{"compound": "C2H2 adsorbed on bare Co(0001)", "system": "coverage 1.19 per nm², intact", "method": "vdW-DF2", "shortest C-Co bond length between adsorbate and surface [Å]": 2.05}